Simulation summary

| formula | space group | system | method | remark | result |
|---|---|---|---|---|---|
| alpha-quartz GeO$_2$ | P3$_1$21 | Pd at an interstitial site ($\mathrm{Pd_{i}}$), under the most favourable growth conditions for the dopant, Δμ_Pd = 0 eV relative to the elemental phase | r²SCAN with HSE06 band edges | a lower state may be missing; not checked against measurements | ΔE$_f$(q = +1) with the Fermi energy at the VBM -1.00 eV; ΔE$_f$(q = 0) with the Fermi energy at the VBM 2.81 eV; ΔE$_f$(q = -1) with the Fermi energy at the VBM 7.85 eV; ΔE$_f$(q = -2) with the Fermi energy at the VBM 13.09 eV; energy of defect formation with the Fermi level at the gap centre 1.74 eV |
| amorphous InGaZnO4 with 6.9 OH per nm² | - | Cl atom (in BCl; bonded to B) of the adsorbed product of the step O-H* + O-BCl2* → (O)2BCl* + HCl (earlier: BCl3 binds at O-H and loses Cl as HCl), coverage 0.86 per nm² | r²SCAN on r²SCAN+rVV10 geometries | one small patch, and a learned potential made the glass; the surface is metastable, as it has a lower form; the product may have lower forms | Bader effective charge of chlorine in the ground state -0.74 e; Bader charge on Cl in the core-hole state, including the charge of the hole 0.04 e; increase in the adsorbate's Bader electron population with the core hole (an overestimate of the charge transfer) 0.22 |
| amorphous In-Ga-Zn-O (In:Ga:Zn = 5:1:6) | - | Zn atom (neighbours O at 1.94, 1.98 and 2.03 Å; H at 1.74 Å; nearest metal Zn at 3.01 Å; 1.74 Å from the defect) at an O vacancy holding one H (charge +1; as H on metal; the missing O was bonded to 4 Zn; nearest metals Zn at 1.9 Å, Zn at 1.9 Å, Zn at 1.9 Å, Zn at 2.2 Å and Ga at 3.4 Å) | HSE06 ΔSCF on r²SCAN geometries | not checked against measurements; a learned potential made the glass; without the cell's charged background, about 0.2 eV higher per unit of positive charge | Zn 2p core-level shift (CLS) from the mean Zn binding energy in the pristine film 0.28 eV |
| reaction AlH(N(CH3)3)* → Al(N(CH3)3)* + H* on Al/Cu-terminated η2-CuAl(001) (axes b < c < a) | - | - | optB88-vdW//rev-vdW-DF2 | this method puts whole depositions too far uphill | ΔE of reaction with adsorbates at infinite separation 0.12 eV |
| RuSi | Pm$\bar{3}$m | Cr diffusion via vacancies, Si-substitutional, in a pair with V_Si, rich limits at Δμ$_i$ = 0 or zero vacancy formation energy, whichever is reached first, without other compounds | DFT (r2SCAN) | this method missed its lab check; diffusion in real samples may be far faster | E$_a$ for diffusion, equilibrium c$_v$, Ru-rich 4.01 eV; E$_a$ for diffusion, equilibrium c$_v$, Si-rich 4.28 eV |
| trisilylamine adsorbed on bare β-Si3N4(0001) | - | intact molecule, surface coverage 0.67 nm^-2 | r²SCAN+rVV10 | not checked against measurements; the surface is metastable, as it has a lower form; at best metastable, as a reacted form is lower in r2SCAN+rVV10 | E$_{ad}$ (negative values indicate attraction to the surface) -2.67 eV |
| polar Pca2₁ phase of Hf$_{0.5}$Zr$_{0.5}$O$_2$ with 3.12 cat.% Ba and compensating vacancies on 1.56% of O sites | - | (001) film with ε$_{xx}$ = ε$_{yy}$ = 0% in the film plane, one Zr$_{16}$Hf$_{15}$BaO$_{63}$ SQS supercell, homogeneous reversal via space group Pbcm, O atoms traversing the cation planes | r²SCAN+rVV10 | not checked against measurements | switching barrier E$_b$ 145.6 meV per formula unit; energy of the switched state relative to the initial state, with the dopant sites unchanged 0.8 meV per formula unit; spontaneous polarization P$_s$ (half the switched charge along c) 64.0 μC cm⁻² |
| amorphous Al$_2$O$_3$ with 7.2 F atoms/nm² | - | O atom (bonded to C; one of 5 alike) of intact adsorbed W(CO)6, adsorbate coverage of 0.90 per nm² | r²SCAN ΔSCF on r²SCAN+rVV10 geometries | its lab check passed, but had no case like this; one small patch, and a learned potential made the glass; the surface is metastable, as it has a lower form | O 1s BE (vs. E$_{vac}$ of the adsorbate-free surface, one-point calibration to experiment) 540.09 eV; ΔE$_B$(O 1s) relative to the substrate line 2.37 eV; initial-state contribution to the O 1s core-level shift relative to the substrate peak 2.54 eV; final-state contribution to the O 1s core-level shift relative to the substrate peak -0.17 eV |
| a-SiO$_2$ (4.1 OH/nm²) | - | loss peak (mostly the O-C stretch of CH3 bonded to O; the lower in wavenumber of 2 such) in the infrared difference spectrum (after less before, reacting groups only, field normal to the surface, 20 cm-1 line width) of the step O-H* + O-Hf(OMe)3* → (O)2Hf(OMe)2* + MeOH (earlier: Hf(OMe)4 monomer binds at O-H and loses OMe as MeOH), cell area 1.5 nm² | r²SCAN+rVV10 | not checked against measurements; one small patch, and a learned potential made the glass; the product may have lower forms | I$_{IR}$ lost per cell (one line of equal height) 250 km/mol |
| indium gallium oxide (amorphous, 3 In per 1 Ga) | - | In atom (with a share of the trapped electrons; neighbours O at 2.13, 2.17, 2.18 and 2.25 Å; nearest metal In at 3.07 Å; 1.74 Å from the defect) at an O vacancy (charge 0; the missing O was bonded to 4 In; nearest metals In at 1.7 Å, In at 2.2 Å, In at 2.4 Å, In at 2.8 Å and In at 3.3 Å) | LAK on r²SCAN geometries | such values missed their lab check, which had only other elements; a learned potential made the glass; it may ionize in a larger cell; the sign means little, as η is near 1 | quadrupole coupling constant C_Q of ¹¹⁵In 199 MHz; electric field gradient asymmetry parameter 0.85 |
| the aqueous oxidation of the Si-C bond of Si(OH)F2-CH2SiH3 (a cluster model of SiC or SiCO) by peracetic acid | - | 3 further explicit waters, etchant at 1 mol/L, multistep oxidation | LC-ωPBE-D3(BJ)/SMD//B3LYP-D4 | this method missed its lab check; the change with temperature is unreliable | log10(k$_{Eyring}$/s⁻¹) per bond at 80 °C with 1 mol/L etchant -10.5 |
| lattice diffusion of Cl in fcc Ag | - | - | RPBE | the same calculation in r2SCAN missed its lab check | excess energy of Cl on a substitutional site over the most favorable Cl configuration there 0.00 eV; energy difference between the substitutional Cl–vacancy pair on Ag sites and the most stable state of Cl there 0.26 eV; relative energy of the Cl interstitial or interstitialcy, referenced to the most stable Cl state there 1.73 eV |
| o-HfO$_2$ | Pca2$_1$ | Zr-Y pair ($\mathrm{Zr_{Hf}}$–$\mathrm{Y_{Hf}}$), charge +1, spin 1, about C1 symmetry, nucleus: Hf with 7 O at 2.05 to 2.21 Å, 4.2 Å from the atom with the most spin | DD-PBE0 on HSE06 geometries | the electron may be partly the host's own; the isotropic part lacks core polarization | ¹⁷⁷Hf isotropic hyperfine parameter a$_{iso}$ -10.8 MHz; dipolar ¹⁷⁷Hf hyperfine coupling constant T (A∥ = a$_{iso}$ + 2T) 0.34 MHz |
| HCOO/Ir(111) with 1.2 EtCp nm⁻² preadsorbed | - | surface cell area 1.61 nm² | optB88-vdW//rev-vdW-DF2 | the same calculation in rev-vdW-DF2 missed its lab check on clean surfaces | formation energy relative to H$_2$O(g), CH$_4$(g) and H$_2$(g) 0.90 eV |
| aqueous conversion of [Ga(C7H4O3)(H2O)4]⁺ (octahedral, singlet, ligand bound by 1 carboxyl O and 1 phenolic O) to [Ga(C7H5O3)(OH)(H2O)4]⁺ (octahedral, singlet, ligand bound by 1 carboxyl O, protonated at phenolic O) | - | balanced by liquid water; ligand, in any protonation state: salicylate | ωB97M-V/SMD//B3LYP-D4 with no outer waters | not checked against measurements | change in standard Gibbs free energy at 25 °C 22.0 kJ mol⁻¹ |
| Rh | Fm$\bar{3}$m | random distribution of Ga on the Rh sublattice, 12.0 for every 100 atomic sites of the perfect crystal | DFT (PBEsol) | - | closest Ga···Ga contact 2.71 Å; minimum Ga–Rh nearest-neighbor distance 2.57 Å; closest Rh···Rh contact 2.62 Å |
| β-Ga2O3 | - | Tc at the Ga position, charge +2, spin 1, on the Ga site with 6 O at a mean 2.00 Å, about C1 symmetry, nucleus: Ga with 6 O at 1.91 to 2.18 Å, 3.17 Å from the atom with the most spin | hybrid DFT (HSE06) | the isotropic part lacks core polarization | gallium-69 contact hyperfine constant 29.7 MHz; anisotropic part (A∥ − a$_{iso}$)/2 of the ⁶⁹Ga hyperfine interaction 1.50 MHz |
| Al atom replacing Si at the coincident-lattice interface between tetragonal WSi$_2$(110) and the Si-terminated (111) face of 3C-SiC | - | area per solute 0.71 nm², supercell with 4:9 surface cells, rotation angle 0.2°, in-plane strains in SiC of -1.7% and -2.5% | DFT (r2SCAN) | this method missed its lab check; an idealized interface, with no sites tried inside the SiC; includes a transfer of charge that parted faces wouldn't have | ΔW$_{sep}$ per solute atom (Rice-Wang), solute on the SiC fracture surface, negative for embrittlement 0.00 eV; change in work of separation per unit area, solute on the SiC fracture surface 0.00 J m⁻² |
| bare W(110) | - | C atom (in C4H10AlO; bonded to 3 H and Al) of the adsorbed product of the step AlMe2(OiPr) → AlMe(OiPr)* + Me*, coverage 0.88 per nm² | r²SCAN on r²SCAN+rVV10 geometries | the product may have lower forms; a charge-transfer final state, so the main line may lie higher | Bader charge on C in the core-hole state, including the charge of the hole -1.36 e; increase in the adsorbate's Bader electron population with the core hole (an overestimate of the charge transfer) 0.80 |
| the gas-phase ligand exchange TiF4 + SiCl(CH3)3 → TiClF3 + SiF(CH3)3 | - | - | PBE0-D3(BJ)//ωB97X-D3(BJ) | not checked against measurements | Δ‡H at 298 K (singlet PES, referenced to separated reactants) 72.2 kJ mol⁻¹ |
| Mn_4/ML-MoTe$_2$ (ML = monolayer) | - | - | r²SCAN+rVV10 | this method missed its lab check; reactions weren't searched for, so a lower one may exist | energy difference E(surface bonds broken) − E(lowest intact form) -4.32 eV |
| Ti$_2$CN | I4$_1$/amd | Bi-on-Ti substitution ($\mathrm{Bi_{Ti}}$), atomically ordered alloy | RPBE on r²SCAN geometries | not checked against measurements | heat of solution of bismuth (references: bulk Bi and bulk Ti) 8.95 eV |
| wurtzite AlN | P6$_3$mc | vacancy-Zn pair ($\mathrm{V_{N}}$–$\mathrm{Zn_{Al}}$), charge -1, spin 1/2, about Cs symmetry, nucleus: Al with 4 N at 1.87 to 1.89 Å, 3.05 Å from the atom with the most spin | hybrid DFT (HSE06) | - | e²qQ/h of ²⁷Al 0.71 MHz; asymmetry parameter η 0.78; spin-up minus spin-down electron count in the atom's Voronoi cell 0.008 electrons; atomic s spin population ρ$_s$ (PAW sphere) 0.002 electrons; site-projected net spin of p character (PAW sphere) 0.003 electrons; d contribution to the site's PAW-sphere spin magnetisation 0.001 electrons |
| zinc-blende InP | F-43m | Se on P's site next to a vacancy of P, charge +1, spin 1/2, about C1 symmetry, nucleus: Se with 4 In at 2.67 to 3.10 Å, part of the defect, 6.17 Å from the atom with the most spin | r²SCAN on HSE06 geometries | this charge is never the stable one | spin-up minus spin-down electron count in the atom's Voronoi cell 0.017 electrons |
| the gas-phase ligand exchange Hf(CH3O)4 + SiH3N(CH3)2 → Hf(N(CH3)2)(CH3O)3 + SiH3OCH3 | - | - | ωB97X-D3(BJ) | - | molar reaction entropy Δ$_r$S at T = 298 K and p = 1 bar 13.9 J/(mol K); zero-point energy difference (products minus reactants) -0.7 kJ mol⁻¹ |
| shorted FeCAP made of (001)-oriented Pca21 HfO$_2$ and (111)-oriented, titanium-terminated TiC electrodes | - | 8-cation-layer single-domain film, rock-salt TiC electrodes strained to match it, atomically abrupt interfaces, polarization relative to the cubic fluorite phase, layers counted from the interface at the tail of the polarization vector | r²SCAN+rVV10 | not checked against measurements; the film became distorted at an interface | mean Bader charge per cation in cation plane 1 2.15 e; mean Bader charge per cation in cation plane 2 2.65 e; mean Bader charge per cation in cation plane 3 2.66 e; mean Bader charge per cation in cation plane 4 2.66 e; mean Bader charge per cation in cation plane 5 2.65 e; mean Bader charge per cation in cation plane 6 2.62 e |
| the gas-phase silylation MoHCp(CO)3 + SiH4 → MoH(SiH3)(CO)3 + CpH | - | - | ωB97X-D3(BJ) | a species has a lower, rearranged form; an atom bridges the metal and another atom in the product | molar reaction entropy Δ$_r$S at T = 298 K and p = 1 bar 43.5 J/(mol K); zero-point energy difference (products minus reactants) 2.5 kJ mol⁻¹ |
| cubic SrTiO3 (Pm-3m) with W on 6.25% of the Ti sites (1.0×10²¹ cm⁻³) | - | periodic array of neutral dopants, at the undoped r2SCAN lattice, no spin-orbit coupling | TASK on r²SCAN geometries | not checked against measurements | rigid-band E$_F$ − E$_{CBM}$ of the pure host at equal electron concentration 0.203 eV; N(E$_F$) of the undoped host with rigid bands filled to the same electron concentration 1.7e+22 per eV per cm³ |
| indium gallium oxide (amorphous, 1 In per 2 Ga) | - | In atom (neighbours O at 2.09, 2.10, 2.14, 2.18, 2.26 and 2.36 Å; nearest metal Ga at 2.92 Å), melt-quench model no. 8, without defects | LAK ΔSCF on r²SCAN geometries | not checked against measurements; a learned potential made the glass | In 3d core-level shift (CLS) from the mean In binding energy in the pristine film -0.35 eV |
| NbP | I4$_1$md | isolated 1.09 nm thick (112) slab, asymmetric slab of 10 atomic layers, ordered Cl adlayer of 3.4 atoms/nm² on the Nb-terminated top surface, T = 300 K, transport along [1$\bar{1}$0] | DFT (r2SCAN) | not checked against measurements; magnetic here, unlike the bulk, perhaps spuriously; functionals differ widely on its moments | ballistic conductance per unit width at E − E$_F$ = -0.2 eV 1.50 G₀/nm; ballistic conductance per unit width at E − E$_F$ = -0.1 eV 1.95 G₀/nm; ballistic conductance per unit width at E − E$_F$ = +0.1 eV 2.55 G₀/nm; ballistic conductance per unit width at E − E$_F$ = +0.2 eV 3.15 G₀/nm |
| abstraction TaBr$_5$(g) + GeH$_3$(g) → TaBr$_4$(g) + GeH$_3$Br(g) | - | - | ωB97X-D3(BJ) | - | charge on Ta in the first product from Hirshfeld population analysis 0.42 e; newly formed Ge–Br bond distance in product 2 2.30 Å; Mayer bond order of the second product's new germanium–bromine bond 1.01; Hirshfeld partial charge q(Ge) in the second product 0.30 e |
| indium zinc oxide (amorphous, 1 In per 1 Zn) | - | O atom (bonded to 4 In; 3.93 Å from the defect) at an O vacancy with one H 4.6 Å away (charge -1; as H on metal; the missing O was bonded to 3 In and 1 Zn; the metals nearest to the vacant site are In at 1.7 Å, In at 2.3 Å, In at 2.5 Å, In at 2.5 Å and Zn at 3.5 Å) | HSE06 on r²SCAN geometries | such values missed their lab check; a learned potential made the glass; it may ionize in a larger cell; metals trap two of the electrons, and in HSE06 such forms are almost never as stable as charge +1 | ¹⁷O C_Q -1.50 MHz |